Calculated properties

Tantalum substituting for hafnium (Ta_Hf) in HZO (HfZrO4) (Pc, no. 7) (polar orthorhombic phase, Hf and Zr in alternate (001) planes, charge -2, spin 1/2, about C1 symmetry, nucleus: Ta with 6 O at 2.06 to 2.36 Å, part of the defect and with the most spin) was studied in DD-PBE0 on HSE06 geometries (remark: transition-metal guests' couplings missed their lab check; this charge is never the stable one; the orbital term is left out, and may be large; the isotropic part lacks core polarization), where its ¹⁸¹Ta anisotropic hyperfine parameter b (A∥ = a + 2b) equals 46.7 MHz.
A tantalum–silicon defect pair (Ta_Hf–Si_Hf) in ferroelectric orthorhombic hafnia (charge -2, spin 1/2, about C1 symmetry, nucleus: Ta with 7 O at 1.99 to 2.34 Å, part of the defect and with the most spin) was studied in HSE06 (remark: transition-metal guests' couplings missed their lab check; the electron may be partly the host's own; the orbital term is left out, and may be large; the isotropic part lacks core polarization; in a test radical the isotropic part was over 25% off the all-electron value), where its ¹⁸¹Ta anisotropic hyperfine parameter b (A∥ = a + 2b) equals -75.8 MHz.